formula & symmetry & method & lowest zone-center optical phonon frequency (negative if imaginary) [cm^-1] \\
\hline
orthorhombic Fe₅Ni & Cmmm, no. 65 & PET-OMat-S (machine-learned potential) & 115.0 \\
tetragonal Fe₃Co₃Pb₂C₂ & P-4m2, no. 115 & PET-OMat-S (machine-learned potential) & 76.54 \\
rhombohedral Sr₂Zn₄TlIn & R-3m, no. 166 & PET-OMAD-S (machine-learned potential) & 51.58 \\
rhombohedral MgZnSi₂O₆ & R3, no. 146 & DFT (PBEsol) & 154.0 \\